Calculated properties

1. TiNbCr4 [F-43m]: RPA@r2SCAN ΔEf -0.1 eV/atom
2. trigonal Cd1 F6 Li1 Rb1 [P312, No. 149]: r2SCAN (remark: without LO-TO splitting) highest Γ-point phonon frequency 452 cm-1
3. trigonal Hf1 Pt1 S6 V1 [P3m1, No. 156], same cell size and shape as HfNbPtS₆: LDA electronic DOS in a window of about ±0.2 eV centered on the Fermi energy 0.295 states/eV per atom, degree of spin polarisation around EF 74.52 %, maximum spin magnetic moment on a single atom 1.055 μB
4. tetragonal Ba2 F1 O3 Sc1 [P4/nmm, No. 129], same cell size and shape as Ba₂YO₃F: HSEsol theoretical direct band gap 5.380 eV
5. InGaAl3P5 [Imm2], +1% biaxial strain in the (001) plane: MACE-MPA-0+D3(BJ) (machine-learned potential) strain energy Es 1.386 meV/atom, half-trace of the in-plane stress tensor (compression negative) 1.044 GPa
6. Nb5Sn [Cmmm]: HSE06 electronic DOS in a window of about ±0.2 eV centered on the Fermi energy 0.621 states/eV per atom, arithmetic mean of the Voigt and Reuss shear moduli 58.32 GPa, VRH Young's modulus 157.6 GPa, VRH Poisson's ratio 0.351, longitudinal wave velocity of the polycrystalline aggregate 5.368 km s⁻¹, S-wave velocity of the polycrystalline material 2.573 km s⁻¹
7. orthorhombic Ag5 Zn1 [Pmmm, No. 47]: LDA cell volume per atom 16 Å³ per atom
8. monoclinic Cd1 Li1 O2 Rb1 [C2/m, No. 12], +3% (001) biaxial strain: PBEsol lowest Γ-point phonon frequency excluding acoustic modes (imaginary reported as negative) 51.51 cm-1
9. BaWF6 [R-3m]: PBEsol (remark: doubtful: it relaxed to a cell whose proportions differ from the given one's by over 8%) ΔEf -2.9 eV/atom
10. trigonal Ba2 H2 Se1 [P3̄m1, No. 164], pressure: 4 GPa: PBEsol cell volume per atom 24 Å³ per atom
11. monoclinic C3 Mg2 [C2/m, No. 12], +3% (100) biaxial strain: WC theoretical energy band gap 1.0 eV
12. trigonal Hf1 Pt1 S2 Se2 [P3m1, No. 156]: HSE06+D3(BJ) theoretical energy band gap 1.1 eV
13. Ti3N2 [R-3c], on the lattice of Zr3N2: r2SCAN+D3(BJ) electronic DOS in a window of about ±0.2 eV centered on the Fermi energy 0.576 states/eV per atom
14. ZrW2S5Se [Cm], +2.25% biaxial strain in the (001) plane, other dimensions held: r2SCAN+rVV10 strain energy Es 8.059 meV/atom, half-trace of the in-plane stress tensor (compression negative) 2.651 GPa
15. orthorhombic Al1 As1 In1 P1 [Pmm2, No. 25], +3% (001) biaxial strain: M06-SX theoretical direct band gap 1.866 eV
16. La2CoNiO6 [R-3], +2.4% shear strain between [11-20] and [1-100]: PBEsol (remark: doubtful) strain energy Es 1.115 meV/atom, τ_shear 1.430 GPa